DFT results

Q: What does ωB97M-V//ωB97X-D3(BJ) give for gaseous Cu(acac)(SMe2) (name: (acetylacetonato)(dimethyl sulfide)copper)?
A: The weight of Cu-centered 3d orbitals in the vertical-ionization hole orbital is 55 %, the weight of O-centered 2p orbitals in the vertical-ionization hole orbital is 33 %, the weight of C-centered 2p orbitals in the vertical-ionization hole orbital is 6 % and the RMS radius of the vertically ionized orbital is 1.7 Å.